crystal, case, theory, remark, log10[k(250 °C)/s⁻¹] for the adsorbed precursor state reacting
amorphous SiO2 with 4.1 OH/nm², "reaction O-H* + Mo(cht)(CO)3 → O-Mo(CO)3(cht·H)* (Mo(cht)(CO)3 = tricarbonyl(cycloheptatriene)molybdenum) at a full inhibitor layer of butylphosphonic acid (bound by BuPO3H2 + OH* → PC4H10O3* + H2O; 3.4 per nm²), less one molecule per cell,, supercell area 1.45 nm², p_gas = 10 Pa", transition-state theory on rev-vdW-DF2//r²SCAN+rVV10, not checked against measurements; one patch of a glass that a learned potential made; the slab has a lower form; with estimated vibrations, 0.8